HfO₂ [Pca2₁, no. 29], zirconium–zirconium defect pair (ZrHf–ZrHf), charge -1, spin 1/2, about C1 symmetry, nucleus: Hf with 7 O at 2.05 to 2.21 Å, 3.4 Å from the atom with the most spin; PBEsol on HSE06 geometries (remark: hardly checked against measurements for such a metal; the electron may be partly the host's own; the isotropic part lacks core polarization); ¹⁷⁷Hf Fermi contact hyperfine interaction: -3.60 MHz; dipolar ¹⁷⁷Hf hyperfine coupling constant T (A∥ = a_iso + 2T): 1.26 MHz